Calculated properties

With BEEF-vdW, we obtain for In4Sb3P (Cm) a Θ_D (elastic) of 196.7 K.
Calculations on Pb₂Zr (P2₁/m, #11) with PBEsol yield an atomic volume of 24.6 Å³/atom.